formula & space group & system & functional & length of the most stretched Al–N bond at 9.4% tensile strain [Å] & length of the most stretched Al–N bond at 10% tensile strain [Å] \\
\hline
AlN & #186 & ordered alloy with Bi on 1 of 8 N sites, wurtzite structure, neutral Al8N7Bi cell of symmetry P3m1, in tension along [0001], other stresses relaxed & DFT-r2SCAN & 2.399 & 2.441 \\